Crystal & Symmetry & Method & Average volume per atom [Å³/atom] \\
\hline
Ta$_3$CoB$_4$ & Amm2 & r2SCAN & 10 \\
AuWSe$_3$ & P-3m1 & r2SCAN+rVV10 & 21 \\